Na4H3F (space group Pm-3m) (+1% strain along [110], no Poisson relaxation) was studied in PET-OMat-S (machine-learned potential), where its strain-induced change in total energy equals 0.253 meV atom⁻¹ and its longitudinal stress in uniaxial tension (+) or compression (−) equals 0.579 GPa.
Within GFN1-xTB (tight binding), ordered Sn0.375Ge0.625 (space group P3m1) ((0001) plane strained biaxially by -1%) is found to have a strain-induced change in total energy of 0.971 meV atom⁻¹ and an average in-plane stress (σxx + σyy)/2 (tensile > 0) of -0.757 GPa.
Within PET-OMat-S (machine-learned potential), LaIrSi3 (space group I4mm) ((001) plane strained biaxially by -3%) is found to have a strain-induced change in total energy of 22.95 meV atom⁻¹ and an average in-plane stress (σxx + σyy)/2 (tensile > 0) of -7.092 GPa.
Within rev-vdW-DF2, Ag2HfMoF12 (space group Cmmm) (uniaxially strained by -1% along [010]) is found to have a strain-induced change in total energy of 0.141 meV atom⁻¹ and a longitudinal stress in uniaxial tension (+) or compression (−) of -0.193 GPa.
Sb2Te3 (antimony tritelluride) (space group R-3m) ((0001) plane strained biaxially by +2%, remaining dimensions unchanged) was studied in optB88-vdW, where its strain-induced change in total energy equals 7.425 meV atom⁻¹ and its average in-plane stress (σxx + σyy)/2 (tensile > 0) equals 1.657 GPa.
Within PET-MAD-S 1.6+D3(BJ) (machine-learned potential), WMoS3Se (space group P3m1) ((0001) plane strained biaxially by +1%) is found to have a strain-induced change in total energy of 3.231 meV atom⁻¹ and an average in-plane stress (σxx + σyy)/2 (tensile > 0) of 2.774 GPa.
A sheet of ZrTi3Te4P2 (+4.5% biaxial strain in its plane) was studied in PET-OMat-S (machine-learned potential), where its strain-induced change in total energy equals 33.89 meV atom⁻¹ and its mean in-plane 2D stress (positive = tensile) equals 4.803 N/m.
GeSi3O8 (space group Immm) (-3% uniaxial strain along [010]) was studied in PET-OMat-S (machine-learned potential), where its strain-induced change in total energy equals 12.02 meV atom⁻¹ and its longitudinal stress in uniaxial tension (+) or compression (−) equals -15.81 GPa.